With r2SCAN+rVV10//rev-vdW-DF2, we obtain for the reaction Mo((CH3)3CN)2(N(CH3)2)2* → Mo((CH3)3CN)2(CH3NCH2)(N(CH3)2)* + H* on Si-terminated tetragonal MoSi2(112) precovered with 19.4 Mo per nm² (1.65 nm² surface supercell) (remark: the same calculation in rev-vdW-DF2 missed its lab check on clean surfaces' barriers; an adsorbed state may be short-lived; only an estimate, as no saddle converged) a transition-state energy relative to the adsorbed reactant of 0.27 eV. With rev-vdW-DF2, we obtain for the reaction Zr(N(CH3)2)4* → Zr(N(CH3)2)3* + N(CH3)2* on Al-terminated D023-ZrAl3(110) (remark: this method missed its lab check) a transition-state energy relative to the adsorbed reactant of 0.17 eV and a transition-state energy referenced to the vapour-phase reactant of -2.40 eV.